First-principles data

Within r²SCAN+rVV10, Ir-site Ru (Ru_Ir) (4-fold site) in Sc2VIr5B2 in P4/mbm (on 1 of 20 sublattice sites) is found to have a density of states N(E) averaged over approximately E_F ± 0.4 eV of 0.332 states/eV per atom, a DOS spin polarization near E_F of 51.93 % and a largest atomic spin magnetic moment of 1.149 μ_B.

Within HSEsol, a neutral missing Sr atom (VSr) (12-fold site) in Sr3Zn2Sn2 in Immm (supercell size: 35 atoms) is found to have a density of states N(E) averaged over approximately E_F ± 0.4 eV of 0.391 states/eV per atom.

YScSi3Ge3 in C2/m was studied in BEEF-vdW, where its density of states N(E) averaged over approximately E_F ± 0.4 eV equals 0.361 states/eV per atom.

A neutral missing Cu atom (VCu) (site 1 of 2) in Y2Cu3Si in Fmmm (supercell size: 36 atoms) was studied in HSE06, where its density of states N(E) averaged over approximately E_F ± 0.4 eV equals 0.475 states/eV per atom.

Zr3NbCu2 in P4/mmm was studied in HSE06 (remark: doubtful: the result may owe much to the strain of another method's geometry), where its density of states N(E) averaged over approximately E_F ± 0.4 eV equals 0.969 states/eV per atom.

Pd6Ge2As in P31m was studied in WC, where its density of states N(E) averaged over approximately E_F ± 0.4 eV equals 0.263 states/eV per atom.

Within AM05, Ca5Ge3 in I4/mcm is found to have a density of states N(E) averaged over approximately E_F ± 0.4 eV of 0.529 states/eV per atom.

Hf-site Nb (NbHf) in HfTiInAl in P4mm (on 1 of 8 sublattice sites) was studied in HSE06, where its density of states N(E) averaged over approximately E_F ± 0.4 eV equals 0.502 states/eV per atom.